DFT results

Q: What does r2SCAN give for the (211) face of Ni<sub>2</sub>ZnGe [Fm-3m] (without spin polarization)?
A: The surface formation energy is 1.38 J/m^2.

Q: What does optB86b-vdW give for Dy15Mg2I15Cl32 [P1] (remark: 4f moments left out)?
A: The net spin moment is 0.00 μB/atom.